Computed values

formula	symmetry	theory	result
C20H6F12O12S4	P-1, no. 2	HSE06	computed direct band gap 3.10 eV; computed band gap including spin-orbit coupling 3.10 eV
CdSiSb2	I-42d	HSE06	computed direct band gap 0.94 eV; computed band gap including spin-orbit coupling 0.78 eV; computed smallest direct gap including spin–orbit coupling (SOC) 0.78 eV
CuSbBO5	C2/c	HSE06	computed direct band gap 3.69 eV; computed band gap including spin-orbit coupling 3.60 eV
Sc(NO3)3	P21/c	HSE06	computed direct band gap 5.15 eV; computed band gap including spin-orbit coupling 5.14 eV